Computed values

tetragonal Zr₂Sm₂O₅SeS (I4mm) by DD-r2SCANH (remark: 4f levels left out) -> calculated band-gap energy 3.68 eV
BiHfTaO6 (Pna21) by r2SCAN meta-GGA -> mean atomic volume 13.2 Å^3/atom
Zr2Fe3Pd (R-3m), (02-21) surface by r2SCAN meta-GGA -> WF 3.89 eV
NaY2Te4 (R-3m) by r2SCAN+rVV10 -> magnetic moment 0.00 μB/atom
tetragonal CrVHf₂Si₂ (P4̄m2) by r2SCAN meta-GGA -> bulk modulus B_0 137 GPa
cubic Pt₃Zn₂O₈ (P4₃32) by r2SCAN meta-GGA -> mean atomic volume 11.7 Å^3/atom
monoclinic AgCu₂Na₂KAs₂ (C2/m) by r2SCAN meta-GGA -> density ρ 4.51 g/cc, energy relative to the most stable decomposition products -7 meV atom⁻¹, cohesive energy 2.84 eV atom⁻¹
tetragonal InOs₄TaHf₂ (P4/mmm), dilute Cu impurity by DFT-LDA -> solution energy of Cu relative to its pure element 0.83 eV, enthalpy of solution of Cu at saturation 0.97 eV, Cu solute misfit volume ΔV -0.8 Å³, ΔH_sol(saturation) − ΔH_sol(elemental reference) 0.14 eV
MgIn4ON4 (Pmn21) by r2SCAN+rVV10 -> shear modulus μ 50 GPa, tensile modulus 134 GPa
trigonal ThAcO₂N (P3̄m1) by r2SCAN+rVV10 -> bulk modulus B_0 130 GPa
iodargyrite (silver iodide) by r2SCAN meta-GGA -> bulk modulus B_0 29 GPa [lab value: bulk modulus 24 GPa (β)]
tetragonal Bi₂RhNiY₂ (P4̄m2) by r2SCAN meta-GGA -> calculated band-gap energy 0.00 eV